We ran r²SCAN+rVV10 on a (110)-oriented Ir2PtNiAl4 surface (P4mm) (6.2 Å thick) and found that its vacuum work function is 5.06 eV.

We ran r2SCAN on a neutral Y vacancy in Y2Ni4AuAs3 (P-4m2) (30-atom cell) and found that its average outward movement of the atoms coordinating the defect site is -0.004 Å and its displacement d_max of the most displaced host atom is 0.126 Å.

We ran PBEsol on a (010) film of Mg2Zn3Al2 (about 10 Å thick (on the ordered crystal's own axes)) and found that its average DOS within approximately ±0.2 eV of the Fermi level is 0.427 states/eV per atom.

We ran r2SCAN on a 2D slab of TaSn2Se6 (C2/m) (layer count 1) and found that its vacuum work function is 5.33 eV.